Crystal & Space group & Case & Functional & Result \\
\hline
AlSiO3 & No. 162 & (0001) biaxial strain, ε = +1% & vdW-DF2 & average volume per atom 11.6 Å³ per atom \\
MgHg2Hf3Ti3Ag3 & No. 35 & - & DFT-PBEsol & N(E) within ~0.4 eV of EF 0.639 states/eV per atom \\
IrF4 & No. 43 & - & HSE12s & calculated VBM–CBM gap 2.27 eV \\
rock-salt YN & - & strained +3.38% in shear between [001] and [110] & hybrid DFT (HSE06) & average nearest-neighbor distance ⟨dNN⟩ 2.441 Å; minimum first-shell distance around Y 2.441 Å; d_max from Y to its first coordination shell 2.441 Å \\